Computed values

Task: estimate the r2SCAN+rVV10 result for rhombohedral ClN₃Na₂ (R3̄m).
Answer: maximum zone-center phonon frequency without the nonanalytic correction 2200 cm-1, dominant Raman peak position (120–400 cm⁻¹ window) 173 cm-1, scattering efficiency S of the strongest band at Raman shifts from 120 to 400 cm⁻¹ 54.1 10⁻⁹ per cm and steradian, fraction of the full spectrum's integrated Raman intensity due to the strongest line from 120 to 400 cm⁻¹ 8 % and total Raman dS/dΩ (non-LO modes, 120–400 cm⁻¹) 60.0 10⁻⁹ per cm and steradian

Q: What does r2SCAN meta-GGA give for cubic intermetallic WMo₃ (Fm3̄m)?
A: The rms group velocity of electrons at the Fermi energy is 8.06 10⁵ m/s.

Task: estimate the r2SCAN meta-GGA result for orthorhombic radium gold tin sulfide (RaAu₂SnS₄) (I222).
Answer: bulk modulus K 30 GPa

Q: What does vdW-DF-cx give for LaSe2 (P4/nmm)?
A: The ΔHf is -1.81 eV atom⁻¹.

Q: What does r2SCAN+U give for CoAl3O6 (R3)?
A: The bulk modulus K is 259 GPa.

Task: estimate the r2SCAN meta-GGA result for chalcopyrite As₂BeSi (I4̄2d).
Answer: density ρ 4.10 g/cm^3, decomposition energy ΔEd (compound minus competing phases) -118 meV/atom and E_coh 3.85 eV atom⁻¹

Q: What does r2SCANh give for monoclinic strontium copper oxide (Sr₂Cu₂O₅) (P2/c)?
A: The ΔHf is -1.70 eV atom⁻¹.

Q: What does r2SCAN meta-GGA give for tetragonal intermetallic CsZnBi₂ (I4/mmm)?
A: The density ρ is 6.79 g/cm^3, the decomposition energy ΔEd (compound minus competing phases) is 42 meV/atom, the E_coh is 1.93 eV atom⁻¹ and the density of states at the Fermi energy is 0.34 per eV per atom.

Q: What does r2SCAN meta-GGA give for Y3BiAl2O9 (P21/c)?
A: The magnetic moment per atom is 0.00 Bohr magnetons per atom.

Task: estimate the HSE06 hybrid DFT result for BiCuTe2 (P3m1).
Answer: magnetic moment per atom 0.00 Bohr magnetons per atom

Q: What does HSE06+D3 give for orthorhombic cesium cadmium aluminum arsenide (CsCdAlAs₂) (Pnma)?
A: The ΔHf is -0.49 eV atom⁻¹.

Task: estimate the r2SCAN+U result for LiCo4GaO8 (P213).
Answer: maximum magnetic moment on an individual atom 2.77 μ_B, saturation magnetisation μ_0M_s 0.00 T and E(lowest non-FM order) − E(FM) -26 meV per magnetic atom